| crystal | system | method | remark | N 1s core-level binding energy (CLBE, from the surface's pre-adsorption vacuum level, aligned to one measured peak) [eV] |
|---|---|---|---|---|
| hydroxylated monoclinic HfO2(-111), with 2.3 terminal OH, 2.3 bridging OH and 2.3 H2O per nm² | N atom (in C6H19HfN3; bonded to 2 C and Hf, and to Hf of the surface) of reacted Hf(NMe2)4 (split into C6H19HfN3 (with H from the slab, on Hf and O) and C2H7N (with H from the slab, with no bond to the surface)), coverage 0.76 per nm² | r2SCAN ΔSCF on r2SCAN+rVV10 geometries | its lab check passed, but had no case like this; other products may be lower | 402.80 |